{"compound": "interstitial B at the Σ11 (113)[1-10] symmetric tilt grain boundary in fluorite CoSi2", "system": "1.07 solute atoms per nm²", "method": "RPBE", "remark": "not checked against measurements; the solute's site lies off the boundary plane", "ΔE_seg, most stable site, referenced to the like site in bulk CoSi₂ (negative for binding) [eV]": -0.18}